AcCuIrO5 (space group P-1, #2); HSE06; maximum absolute local magnetic moment on Ir (atomic-sphere integration) 0.87 μ_B; maximum absolute local magnetic moment on Cu (atomic-sphere integration) 0.67 μ_B; maximum absolute local magnetic moment on O (atomic-sphere integration) 0.21 μ_B
Fr4O5At (space group I4); HSE06; maximum absolute local magnetic moment on O (atomic-sphere integration) 0.21 μ_B
Co3Li3MnO8 (space group C2/m, #12); HSE06; maximum absolute local magnetic moment on Mn (atomic-sphere integration) 2.66 μ_B
Ag2Cu4F9 (space group C2/c, #15); HSE06; maximum absolute local magnetic moment on Cu (atomic-sphere integration) 0.68 μ_B
AgMgBr4 (space group P-1); HSE06; maximum absolute local magnetic moment on Ag (atomic-sphere integration) 0.31 μ_B; maximum absolute local magnetic moment on Br (atomic-sphere integration) 0.13 μ_B
CaMn2O6Y (space group Pmn21, #31); HSE06; maximum absolute local magnetic moment on Mn (atomic-sphere integration) 3.12 μ_B
K2BaV3F12 (space group C2/m); HSE06; maximum absolute local magnetic moment on V (atomic-sphere integration) 1.89 μ_B
VN2F4 (space group P2/m); HSE06; maximum absolute local magnetic moment on V (atomic-sphere integration) 0.76 μ_B
Br4HRu (space group C2/c, #15); HSE06; maximum absolute local magnetic moment on Ru (atomic-sphere integration) 0.77 μ_B
Co3Cs4F10 (space group P-1, #2); HSE06; maximum absolute local magnetic moment on Co (atomic-sphere integration) 2.64 μ_B
GeMnO5Pr (space group P-1, #2); HSE06 (remark: 4f moments left out); maximum absolute local magnetic moment on Mn (atomic-sphere integration) 3.29 μ_B
Na3Li3Cr2F12 (space group Ia-3d); HSE06; maximum absolute local magnetic moment on Cr (atomic-sphere integration) 2.44 μ_B
Bi2FeO6Ti (space group P21/c, #14); HSE06; maximum absolute local magnetic moment on Fe (atomic-sphere integration) 3.45 μ_B
CoCuF4 (space group Cmmm, #65); HSE06; maximum absolute local magnetic moment on Co (atomic-sphere integration) 2.63 μ_B; maximum absolute local magnetic moment on Cu (atomic-sphere integration) 0.83 μ_B
BaF7FeMg (space group P21/c, #14); HSE06; maximum absolute local magnetic moment on Fe (atomic-sphere integration) 4.08 μ_B; maximum absolute local magnetic moment on F (atomic-sphere integration) 0.12 μ_B
CuMgO4Pt (space group Imma, #74); HSE06; maximum absolute local magnetic moment on Cu (atomic-sphere integration) 0.73 μ_B
AgCoF6 (space group P-1); HSE06; maximum absolute local magnetic moment on Co (atomic-sphere integration) 3.06 μ_B; maximum absolute local magnetic moment on F (atomic-sphere integration) 0.20 μ_B
FeScO2Cl2 (space group Pmm2); HSE06; maximum absolute local magnetic moment on Fe (atomic-sphere integration) 3.98 μ_B; maximum absolute local magnetic moment on O (atomic-sphere integration) 0.19 μ_B; maximum absolute local magnetic moment on Cl (atomic-sphere integration) 0.17 μ_B
CsFe2SnBr8 (space group P1); HSE06; maximum absolute local magnetic moment on Fe (atomic-sphere integration) 3.91 μ_B; maximum absolute local magnetic moment on Br (atomic-sphere integration) 0.15 μ_B
CoO6ReSr2 (space group P21/c, #14); HSE06; maximum absolute local magnetic moment on Co (atomic-sphere integration) 2.62 μ_B; maximum absolute local magnetic moment on Re (atomic-sphere integration) 0.42 μ_B
SmMnTeO6 (space group Cc); HSE06 (remark: 4f moments left out); maximum absolute local magnetic moment on Mn (atomic-sphere integration) 3.34 μ_B
Ce4PbS8 (space group C2/m, #12); HSE06; maximum absolute local magnetic moment on Ce (atomic-sphere integration) 0.97 μ_B
MnSeO4 (space group Cmcm); HSE06; maximum absolute local magnetic moment on Mn (atomic-sphere integration) 4.23 μ_B [experiment: ordered moment 4.76 μB (α, NiSO4 type, for Mn, 5 K, neutron diffraction)]
LaNiNpO6 (space group P-31c, #163); HSE06; maximum absolute local magnetic moment on Ni (atomic-sphere integration) 1.69 μ_B
FeIrO6Sn (space group P-31c, #163); HSE06; maximum absolute local magnetic moment on Fe (atomic-sphere integration) 4.10 μ_B; maximum absolute local magnetic moment on Ir (atomic-sphere integration) 0.85 μ_B
Cl4F2Rb2Ta (space group C2/m, #12); HSE06; maximum absolute local magnetic moment on Ta (atomic-sphere integration) 0.34 μ_B
Li6CoOF6 (space group C2/m); HSE06; maximum absolute local magnetic moment on Co (atomic-sphere integration) 2.57 μ_B
AlBaIrO6 (space group P312, #149); HSE06; maximum absolute local magnetic moment on Ir (atomic-sphere integration) 0.73 μ_B; maximum absolute local magnetic moment on O (atomic-sphere integration) 0.19 μ_B
Hf3NbSe8 (space group R-3m, #166); HSE06; maximum absolute local magnetic moment on Nb (atomic-sphere integration) 0.28 μ_B
Cs3F5 (space group Fdd2, #43); HSE06; maximum absolute local magnetic moment on F (atomic-sphere integration) 0.50 μ_B
(VO)2F4·3H2O (space group C2/c, #15); HSE06; maximum absolute local magnetic moment on V (atomic-sphere integration) 0.73 μ_B; maximum absolute local magnetic moment on O (atomic-sphere integration) 0.12 μ_B
TiV3O8 (space group P1); HSE06; maximum absolute local magnetic moment on V (atomic-sphere integration) 0.77 μ_B